Calculated properties

a-SiO2 terminated by OH at an areal density of 4.1 nm⁻², band of the O-H stretch of hydrogen-bonded OH bonded to Si (the higher in wavenumber of 2 such; one mode per cell) at the reacting site before the step O-H* + Si(nPr)(OMe)3 → O-Si(OMe)3* + C3H8, 1.5 nm² surface cell | r2SCAN+rVV10 (remark: such values missed their lab check in r2SCAN+rVV10; one small patch, and a learned potential made the glass; rough for a hydrogen-bonded group) | anharmonic vibrational frequency in the Morse approximation: 3388 1/cm
β-Si3N4(0001) functionalized with NH2 at 6.0/nm² and NH at 6.0/nm², band of the antisymmetric N-H stretch of weakly hydrogen-bonded NH2 bonded to Si (4 modes per cell) at the reacting site before the step N-H* + HfCl4 → N-HfCl3* + HCl, 1.5 nm² surface cell | r2SCAN+rVV10 (remark: such values missed their lab check in r2SCAN+rVV10; rough for a hydrogen-bonded group) | anharmonic vibrational frequency in the Morse approximation: 3442 1/cm